A Hf atom (in Br2HHfO; bonded to O and 2 Br, and to 3 O of the surface) of the adsorbed product of the step O-HfBr3* + H2O → O-HfBr2(OH)* + HBr (earlier: HfBr4 binds at O-H and loses Br as HBr) on hydroxylated monoclinic HfO₂(-111) surface (2.3 terminal OH/nm², 2.3 bridging OH/nm²) (coverage 0.76 per nm²) was studied in r2SCAN ΔSCF on r2SCAN+rVV10 geometries (remark: not checked against measurements; the product may have lower forms; less sure for a transition metal in a compound), where its screening term in ΔEB(Hf 4f7/2) relative to Hf bound to 4 Br in HfBr₄(g) equals -0.77 eV.